First-principles data

Formula  Symmetry  System  Theory  Remark  Result
bare anatase TiO2(101)  -  surface Ti atom (bonded to 5 O, and to Cl of the adsorbate; 0.8 Å below the adsorbate-free surface's top heavy atom; one of 3 alike) beside intact adsorbed ZrCl4, coverage 0.86 per nm²  r2SCAN+rVV10  -  distance from Ti to its nearest bonded O neighbour 1.84 angstrom; longest Ti–O bond length 2.01 angstrom; distance from surface Ti to the bonded Cl atom of the adsorbate 2.48 angstrom
monoclinic zirconium dioxide  -  complex formed by a C dopant on an O site and a Si dopant on a Zr site, charge +3, spin 1/2, on the O site with 3 Zr at a mean 2.09 Å, about C1 symmetry, nucleus: Zr with 7 O at 2.03 to 2.35 Å, 3.37 Å from the atom with the most spin  HSE  the isotropic part lacks core polarization  b(⁹¹Zr) (axial hf coupling, A∥ = a + 2b) -1.05 MHz
CoSi2(001)/Pca2_1-Hf0.5Zr0.5O2(001)/CoSi2(001) junction in short circuit with Si termination of both electrodes  -  8 cation planes thick, ordered alloy, fluorite-type CoSi2 strained to fit the film, abrupt single-domain model, polarization counted from cubic fluorite, with 1/2 O added and 1/2 H added for each outermost cation at its top interface, at the bottom electrode  TASK on r2SCAN+rVV10 geometries  the same calculation in r2SCAN+rVV10 missed its lab check; the electrode is strained by up to 5.1%; an electrode reconstructed; electrons in the film probably pin an interface's barrier; includes any change in the interface's bonding  ferroelectric modulation of the electron barrier height (polarisation away from minus towards the electrode) -0.24 eV
wurtzite AlN  P63mc  O on N's site next to O on N's site, charge -1, spin 1/2, about C1 symmetry, nucleus: Al with 4 N at 1.85 to 1.90 Å, 5.32 Å from the atom with the most spin  HSE  this charge is never the stable one  ²⁷Al quadrupolar coupling constant -3.22 MHz; EFG asymmetry parameter η 0.78; site spin magnetisation (Voronoi-cell integration) 0.009 electrons; s-orbital spin population in the atom's PAW sphere 0.003 electrons; p-orbital spin population in the atom's PAW sphere 0.003 electrons; atomic d spin population ρd (PAW sphere) 0.001 electrons
amorphous In-Ga-Zn oxide (In:Ga:Zn = 1:3:2)  -  Ga atom (bonded to 4 O; 3.66 Å from the defect) at an O vacancy with one H 3.9 Å away (charge -1; as H on metal; the missing O was bonded to 1 Ga and 3 Zn; the metals nearest to the vacant site are Ga at 1.6 Å, Zn at 1.6 Å, Ga at 2.0 Å, Ga at 3.2 Å and Ga at 3.3 Å)  LAK on r2SCAN geometries  such values missed their lab check; a learned potential made the glass; it may ionize in a larger cell; metals trap two of the electrons, and in HSE06 such forms are almost never as stable as charge +1  NQCC C_Q for Ga-71 14.0 MHz
removal of the CH3N(CH3)CH2CHN(CH3)CH3 ligand from adsorbed Ni(CH3N(CH3)CH2CHN(CH3)CH3) on Ni(111) to form Ni* + CH3N(CH3)CH2CHN(CH3)CH3*  -  -  rev-vdW-DF2  this method puts whole depositions too far uphill  reaction energy relative to isolated adsorbed species, without coadsorbate interactions 0.27 eV
SiH2I adsorbed on the CH3O-precovered Si-terminated NbSi2(10-12) surface (7.8 CH3O/nm²)  -  1.53 nm² cell  r2SCAN+rVV10//rev-vdW-DF2  the same calculation in rev-vdW-DF2 missed its lab check on clean surfaces; the surface itself rearranges; the layer rearranges into a higher form than its reference, and a lower one may exist; an adsorbed state may be short-lived  energy of formation from SiH4(g), HI(g) and H2(g) -0.24 eV
Al/Rh-terminated RhAl(110) with B in a subsurface interstitial position  -  1.3 B atoms/nm², most stable site 2.15 to 4.3 Å deep  rev-vdW-DF2  -  frequency ν of the softest of the three localized B modes with the host held fixed 540 cm⁻¹; B vib. freq. (fixed host, 2nd highest of 3 modes) 558 cm⁻¹; B vibrational frequency (highest of three modes, frozen lattice) 758 cm⁻¹
shorted metal-ferroelectric-metal structure of Pca2_1 ZrO2(001) with Mo(110) as top and bottom electrodes  -  10 cation planes thick, bcc Mo strained to fit the film, abrupt single-domain model, polarization counted from cubic fluorite  RPBE on r2SCAN+rVV10 geometries  not checked against measurements  out-of-plane E-field in the film (negative if depolarizing) -0.1 MV/cm
Ir(100) surface carrying 0.9 adsorbed iodine atoms per nm², with no termination before adsorption  -  reaction I(g) → I(surface), 1.18 nm² cell  RPBE//r2SCAN+rVV10  r2SCAN+rVV10 missed its lab check  mean energy of reaction for building up this coverage from zero -2.79 eV
bismuth-doped diamond (Fd-3m, 3.12% of C sites substituted, 5.5×10²¹ cm⁻³)  -  periodic array of neutral dopants, at the undoped r2SCAN lattice, no spin-orbit coupling  HSE06 on r2SCAN geometries  not checked against measurements; dopant states pin the Fermi level, so the carrier count is an estimate  VBM shift upon doping, with host-core alignment 0.578 eV; unfolded spectral weight of the valence band maximum 63 %; percentage contribution of bismuth to the valence band maximum (VBM) 16 %; host-core-aligned shift of the conduction band minimum (CBM) with doping -0.312 eV; conduction-band-edge spectral weight after doping 85 %; proportion of the CBM wavefunction residing on Bi 15 %
tetragonal stannous oxide  -  complex formed by H at an interstitial site and H at an interstitial site, charge +2, C1 symmetry, local vibrational mode: the 4th highest of 6, a bend or wag of H across its bond to O  r²SCAN  the structure may be metastable in r2SCAN  harmonic vibrational frequency 1012 cm⁻¹; harmonic frequency with both H atoms of the defect replaced by D 733 cm⁻¹; harmonic frequency ω with an O atom 0.98 Å away from the defect's H labeled as ¹⁸O instead of ¹⁶O 1010 cm⁻¹
initially bare W(110), after adsorbing 4.7 I per nm²  -  0.85 nm² cell  r2SCAN+rVV10  -  avg. Bader partial charge, added I on 3 W -0.43 e; average I–W bond length of added I bonded to 3 W 2.869 angstrom
reaction Ru(hfac)2(CO)2* → Ru(CF3C(O)CC(CF3)O)(hfac)(CO)2* + H* on Ru(0001) precovered with 3.8 NH per nm²  -  1.59 nm² cell, hfac: hexafluoroacetylacetonate  r2SCAN+rVV10//rev-vdW-DF2  the same calculation in rev-vdW-DF2 missed its lab check on clean surfaces' barriers; any barrier to entering the layer is left out  ETS − E(gas-phase reactant) -2.88 eV
2D NbOClI of NbOI2 type with alternating Cl–I bridge order and metal pairing across Cl  -  in a form with the metals paired across the other halogen, from a polar start, on its own relaxed lattice  LDA  not checked against measurements; it has no polar well  E_tot − E_tot(polar) 114.45 meV per 8-atom cell
GeSe with an amorphous structure  -  reaction Ge-Se + HF → Ge-F + H-Se of one molecule with one Ge-Se bond, at one 2.4 Å bond picked as typical, with the attacked Ge bonded to 2 Se and 2 Ge, and the leaving Se to 2 Ge at an angle of 96° to the bond  r2SCAN+rVV10  this method missed its lab check on reaction energies; a learned potential made the glass; the attacked bond doesn't fully break  reaction energy ΔE referenced to the isolated molecule and the bare glass, negative if favorable 0.59 eV
polar orthorhombic (Pca21) HfO2 with Sc on 12.5% of the cation sites and W on 6.25% of the cation sites  -  stress-free, one quasi-random Hf26Sc4W2O64 cell, uniform polarization reversal through the tetragonal structure  LDA  not checked against measurements; the tetragonal structure is distorted  ferroelectric switching energy barrier 57.3 meV per formula unit; energy of the switched state referenced to the as-built state, dopants staying on the same sites -0.7 meV per formula unit; ferroelectric polarization Ps along c, half of the total reversal 2P_s 55.1 μC cm⁻²
OH-terminated m-HfO2(-111) (terminal OH: 2.3 nm⁻², bridging OH: 2.3 nm⁻²)  -  Cl atom (in Cl3Ge; bonded to Ge, and to Hf of the surface; one of 2 alike) of reacted GeCl4 (split into Cl3Ge (on Hf and O) and Cl (on Hf)), coverage 0.76 per nm²  r2SCAN on r2SCAN+rVV10 geometries  other products may be lower  Bader atomic charge q(Cl) in the electronic ground state -0.59 e; Bader charge of Cl with the core hole (hole charge included) 0.06 e; Bader electrons gained by the adsorbate upon core-hole creation (overestimates the charge transfer) 0.26; initial-state Cl 2p3/2 CLS range over like atoms (max − min) 0.30 eV
MgO  Fm-3m  Pt on Mg's site, charge +1, spin 1/2, about D4h symmetry, nucleus: Pt with 6 O at 2.06 to 2.26 Å, part of the defect and with the most spin  r2SCAN on HSE06 geometries  transition-metal guests' couplings missed their lab check; the orbital term is left out, and may be large; in a test radical the isotropic part was over 25% off the all-electron value  anisotropic ¹⁹⁵Pt hyperfine coupling constant b (A∥ = a + 2b) 220 MHz
B atom occupying an Ru site in amorphous Ru46W28N26  -  mean over sites  RPBE on r2SCAN geometries  not checked against measurements; a learned potential made the glass; only 2 sites gave a value  substitutional energy with respect to bulk boron and bulk ruthenium -0.13 eV
one additional Co atom in an amorphous SiOₓ network with x = 1.75  -  charge 0, mean over cells' lowest sites  PBEsol on r2SCAN geometries  not checked against measurements; the glass is a bond-switching model  solution energy with respect to elemental bulk Co 3.00 eV; dissolution energy with respect to a free Co atom -2.82 eV
Te on Si's site near the interface of pseudomorphic Si0.75Ge0.25 on Si(001)  -  2.1 Å into the Si0.75Ge0.25 from interface 1, at a site bonded to 4 Si  HSE  one site in one model  spin-only total magnetic moment of the supercell, charge state +2 0.00 μB; Te–Si bond length, the shortest bond of the Te atom, in charge state +2 2.615 angstrom; IAO-based partial atomic charge on Te at total charge +2 0.38 e
Si(001)–SiO2 interface  -  Si atom (bonded to 1 S at 2.08 Å and 3 Si at 2.33 to 2.40 Å; bonded to the added S; 0.8 Å into the Si from the interface) at a Si dangling bond (backed by three Si, a model of the Pb1 centre) with added S (charge 0; spin moment 1 μB; 0.3 Å into the Si from the interface) in a stack  HSE  one small model of the interface  ground-state Si partial charge from intrinsic atomic orbitals 0.13 e
hydroxyl-covered α-Al2O3(0001) surface bearing 15.3 bridging OH groups nm⁻²  -  reaction O-AlEt2* + O3 → O-AlEt(OOOEt)* (oxidant's insertion; following O-H* + AlEt3 → O-AlEt2* + C2H6; the grafted Al is bonded to one O and one OH of the surface), 1.37 nm² cell  HSE06-D3(BJ)//r2SCAN+rVV10  not checked against measurements; an electron probably moves on adsorption; the surface has already gained unpaired spins  pre-reaction adsorption energy, negative when bound -1.48 eV